First-principles data

Within DFT-r2SCAN, a Ga atom (bonded to 5 O at 1.81 to 2.12 Å) in a-InGaZnO$_{4}$ model prepared by cooling at 270 K/ps (defect-free, quenched sample 4) (remark: such values missed their lab check; a learned potential made the glass; the sign means little, as η is near 1) is found to have a ⁷¹Ga quadrupole coupling constant (C_Q) of 20.8 MHz and a quadrupole asymmetry parameter η of 1.